Calculated properties

| Formula | Symmetry | Case | Functional | Ratio of coherences' conductivity κ_C to total lattice thermal conductivity at room temperature (Boltzmann equation, machine-learned force field) [%] | Proportion of heat-carrying phonon scattering due to 4-phonon interactions at room temperature (Peierls-Boltzmann equation, machine-learning force field) [%] | Λ at κ_cum/κ_L = 0.5 (MLP-based phonon BTE, 300 K) [nm] | a-axis lattice thermal conductivity at room temperature (BTE, machine-learned potential) [W/mK] | Lattice thermal conductivity κ_b at room temperature from BTE calculations with an ML potential [W/mK] | Phonon thermal conductivity along the c axis at room temperature from the BTE with an ML potential [W/mK] |
|---|---|---|---|---|---|---|---|---|---|
| tetragonal NbO5As | P4/n, No. 85 | temperature: 300 | Boltzmann equation in PET-MAD, on a structure that the potential relaxed and DFT didn't | 3.10 | 5.3 | 36.0 | 10.97 | 10.97 | 6.61 |